Simulation summary

monoclinic Al2 In1 N3(0 1 0) surface in Cc, no. 9, film thickness 9.7 Å | PET-OMat-S (machine-learned potential) | surface energy per unit area: 1.82 J m-2